CaTeO4 (P2/c) by r2SCAN+D3(BJ)-ATM -> m_e* 0.53 m_0